| compound | space group | case | method | calculated band gap [eV] |
|---|---|---|---|---|
| AgCaSe2 | P4/mmm | - | HSE06 | 0.0 |
| Al8Cu3Ru | C222 | +3.6% biaxial strain in the (010) plane | PBEsol | 0.0 |